DFT results

| compound | space group | method | result |
|---|---|---|---|
| orthorhombic YCoO$_3$ (yttrium cobaltite) | Pnma, No. 62 | HSE06 | calculated electronic band gap 3.18 eV |
| monoclinic CuPt$_3$Rh | P2$_1$/m, No. 11 | r2SCAN | Rh-projected spin moment magnitude from a calculation with spin-orbit coupling 0.55 Bohr magnetons; Pt-projected spin moment magnitude from a calculation with spin-orbit coupling 0.15 Bohr magnetons; net μ$_{spin}$ (SOC) 1.00 μB per formula unit |